Relaxed structures from a DFT study of Al on Zn's site next to a vacancy of Zn in ZnTe (F-43m)

They can include metastable forms, forms that only their symmetry keeps from distorting, and reference structures, such as a clean host or a free molecule. Many lattices were held, and may come from another functional. Learned potentials proposed many of the starting structures, and made any amorphous part.

A supercell with the defect (1 Al, 32 Te and 30 Zn atoms, charge -1), relaxed in r2SCAN:
63
Lattice="0 0 12.2279 0 12.2279 0 -12.2279 0 0" pbc="T T T"
Zn -6.065 6.091 0.005
Zn -9.206 9.232 -0.001
Te -10.692 1.532 1.532
Te -4.576 1.522 1.501
Te -7.632 4.588 1.528
Te -1.521 4.593 1.535
Te -4.576 7.643 1.537
Te -10.695 7.65 1.522
Te -7.64 10.704 1.534
Te -1.536 10.713 1.494
Zn -3.052 0.012 3.05
Zn -0.021 9.194 3.039
Zn -9.171 0.013 3.06
Zn -6.095 3.046 3.051
Zn -0.011 3.051 3.061
Zn -9.176 6.116 3.051
Zn -3.054 6.111 3.064
Zn -6.1 9.191 3.057
Te -7.628 1.519 4.599
Te -1.526 1.528 4.601
Te -10.695 4.584 4.589
Te -4.573 4.579 4.603
Te -7.633 7.645 4.58
Te -1.529 7.647 4.588
Te -10.695 10.703 4.586
Te -4.578 10.707 4.594
Zn -9.177 3.045 6.119
Zn -6.135 6.1 6.107
Zn -0.016 6.109 6.116
Zn -9.185 9.156 6.1
Zn -2.952 9.275 6.136
Zn -6 0.116 6.156
Zn -3.13 2.992 6.18
Zn -0.056 12.16 6.158
Te -10.712 1.524 7.643
Te -7.629 4.566 7.65
Te -1.531 4.576 7.646
Te -10.704 7.643 7.64
Te -7.62 10.701 7.648
Te -4.581 7.663 7.651
Te -1.616 10.806 7.725
Te -4.45 1.414 7.769
Zn -6.037 2.991 9.081
Zn -9.194 6.089 9.127
Zn -0.059 9.24 9.071
Zn -9.194 0.028 9.201
Zn -0.055 3.012 9.245
Zn -3.037 6.098 9.205
Al -6.09 9.199 9.228
Te -1.619 1.458 10.61
Te -4.54 10.757 10.607
Te -7.621 1.539 10.693
Te -10.693 4.591 10.701
Te -4.575 4.558 10.701
Te -7.65 7.633 10.702
Te -1.519 7.669 10.689
Te -10.732 10.713 10.691
Zn -0.059 0.109 12.17
Zn -2.965 3.014 12.18
Zn -9.167 3.054 12.219
Zn -0.013 6.127 12.214
Zn -3.113 9.198 12.182
Zn -6.1 12.184 12.186

A supercell with the defect (1 Al, 32 Te and 30 Zn atoms, charge -1), relaxed in HSE06:
63
Lattice="0 0 12.2279 0 12.2279 0 -12.2279 0 0" pbc="T T T"
Zn -6.065 6.093 0.003
Te -10.693 1.532 1.531
Te -4.577 1.522 1.498
Te -7.633 4.589 1.526
Te -1.523 4.593 1.533
Te -4.575 7.646 1.534
Te -10.695 7.652 1.52
Te -7.638 10.706 1.532
Te -1.538 10.714 1.491
Zn -3.052 0.012 3.05
Zn -9.177 6.115 3.05
Zn -0.022 9.196 3.038
Zn -9.17 0.013 3.062
Zn -6.094 3.045 3.051
Zn -0.012 3.05 3.062
Zn -3.055 6.111 3.066
Zn -6.099 9.191 3.058
Te -7.624 1.517 4.602
Te -1.528 1.528 4.601
Te -10.695 4.584 4.589
Te -4.574 4.578 4.606
Te -7.634 7.645 4.579
Te -1.532 7.651 4.591
Te -10.697 10.704 4.588
Te -4.578 10.707 4.596
Zn -9.177 3.043 6.12
Zn -6.136 6.101 6.109
Zn -0.017 6.109 6.116
Zn -9.183 9.155 6.102
Zn -2.952 9.281 6.146
Zn -5.992 0.115 6.165
Zn -3.13 2.986 6.185
Zn -0.06 12.16 6.164
Te -10.711 1.523 7.643
Te -1.533 4.577 7.645
Te -10.705 7.644 7.641
Te -7.628 4.564 7.65
Te -4.589 7.67 7.656
Te -7.614 10.695 7.654
Te -1.628 10.82 7.74
Te -4.434 1.4 7.784
Zn -6.029 2.986 9.08
Zn -9.193 6.088 9.128
Zn -0.063 9.244 9.069
Zn -9.192 0.025 9.202
Zn -0.06 3.007 9.243
Zn -3.039 6.1 9.205
Al -6.086 9.203 9.228
Te -1.63 1.446 10.598
Te -4.536 10.762 10.587
Te -7.62 1.539 10.691
Te -10.696 4.59 10.7
Te -4.576 4.559 10.7
Te -7.644 7.64 10.695
Te -1.52 7.671 10.688
Te -10.733 10.712 10.69
Zn -0.061 0.11 12.166
Zn -2.963 3.009 12.176
Zn -9.166 3.053 12.217
Zn -0.014 6.127 12.214
Zn -9.203 9.232 12.224
Zn -3.116 9.203 12.175
Zn -6.095 12.181 12.179

A supercell with the defect (1 Al, 32 Te and 30 Zn atoms, charge -1), relaxed in PBEsol:
63
Lattice="0 0 12.2279 0 12.2279 0 -12.2279 0 0" pbc="T T T"
Zn -6.064 6.089 0.008
Te -10.692 1.533 1.532
Te -4.575 1.522 1.499
Te -7.632 4.585 1.529
Te -1.52 4.594 1.535
Te -4.574 7.643 1.539
Te -10.698 7.652 1.521
Te -7.641 10.705 1.535
Te -1.538 10.718 1.49
Zn -3.053 0.013 3.05
Zn -9.179 6.117 3.049
Zn -0.025 9.197 3.035
Zn -9.17 0.016 3.062
Zn -6.094 3.044 3.052
Zn -0.011 3.052 3.062
Zn -3.055 6.109 3.068
Zn -6.1 9.191 3.058
Te -7.623 1.518 4.603
Te -1.527 1.528 4.602
Te -10.694 4.583 4.59
Te -4.57 4.573 4.607
Te -7.634 7.643 4.579
Te -1.528 7.648 4.588
Te -10.698 10.704 4.583
Te -4.577 10.708 4.596
Zn -9.176 3.044 6.12
Zn -6.136 6.096 6.106
Zn -0.016 6.108 6.115
Zn -9.188 9.155 6.097
Zn -2.951 9.275 6.137
Zn -5.993 0.118 6.163
Zn -3.129 2.987 6.185
Zn -0.054 12.162 6.155
Te -10.715 1.525 7.642
Te -1.531 4.574 7.646
Te -10.704 7.642 7.64
Te -4.573 7.656 7.644
Te -7.629 10.711 7.64
Te -7.625 4.56 7.653
Te -1.625 10.818 7.728
Te -4.428 1.395 7.788
Zn -6.029 2.986 9.081
Zn -9.194 6.085 9.127
Zn -0.061 9.241 9.064
Zn -9.197 0.03 9.202
Zn -0.054 3.015 9.243
Zn -3.038 6.097 9.206
Al -6.093 9.199 9.227
Te -1.627 1.456 10.6
Te -4.53 10.774 10.602
Te -7.619 1.538 10.692
Te -10.696 4.59 10.702
Te -4.573 4.555 10.702
Te -7.658 7.624 10.712
Te -1.521 7.675 10.687
Te -10.738 10.715 10.688
Zn -0.058 0.114 12.169
Zn -2.962 3.016 12.182
Zn -9.166 3.054 12.216
Zn -0.017 6.131 12.212
Zn -9.209 9.234 12.225
Zn -3.118 9.201 12.181
Zn -6.101 12.182 12.187

A supercell with the defect (1 Al, 32 Te and 30 Zn atoms, charge -1), relaxed in RPBE:
63
Lattice="0 0 12.2279 0 12.2279 0 -12.2279 0 0" pbc="T T T"
Zn -6.063 6.094 0.002
Te -10.696 1.53 1.527
Te -4.576 1.522 1.495
Te -7.631 4.588 1.527
Te -1.523 4.591 1.531
Te -4.572 7.649 1.534
Te -10.695 7.654 1.518
Te -7.635 10.707 1.53
Te -1.54 10.717 1.485
Zn -3.054 0.012 3.05
Zn -9.179 6.118 3.047
Zn -0.026 9.199 3.034
Zn -9.17 0.015 3.064
Zn -6.093 3.044 3.052
Zn -0.011 3.051 3.062
Zn -3.057 6.109 3.071
Zn -6.1 9.191 3.057
Te -7.616 1.513 4.611
Te -1.527 1.528 4.604
Te -10.693 4.583 4.59
Te -4.569 4.568 4.616
Te -7.633 7.643 4.579
Te -1.532 7.655 4.596
Te -10.702 10.705 4.591
Te -4.579 10.706 4.598
Zn -9.175 3.043 6.121
Zn -6.135 6.1 6.111
Zn -0.017 6.108 6.116
Zn -9.182 9.157 6.101
Zn -5.98 0.12 6.179
Zn -3.136 2.971 6.2
Zn -2.948 9.288 6.153
Zn -0.068 12.154 6.168
Te -10.717 1.524 7.642
Te -1.534 4.574 7.645
Te -10.709 7.649 7.643
Te -7.616 10.702 7.648
Te -7.618 4.554 7.657
Te -4.583 7.669 7.651
Te -4.39 1.354 7.827
Te -1.662 10.855 7.768
Zn -6.013 2.971 9.073
Zn -9.192 6.087 9.126
Zn -0.074 9.255 9.058
Zn -9.192 0.027 9.201
Zn -0.069 3.001 9.248
Zn -3.041 6.102 9.205
Al -6.084 9.208 9.228
Te -1.665 1.417 10.566
Te -4.51 10.794 10.557
Te -7.615 1.54 10.69
Te -10.701 4.585 10.699
Te -4.574 4.553 10.7
Te -7.645 7.639 10.699
Te -1.52 7.678 10.685
Te -10.741 10.715 10.687
Zn -0.07 0.119 12.157
Zn -2.957 3.005 12.171
Zn -9.165 3.054 12.216
Zn -0.016 6.131 12.21
Zn -9.204 9.237 12.219
Zn -3.127 9.213 12.165
Zn -6.089 12.175 12.172
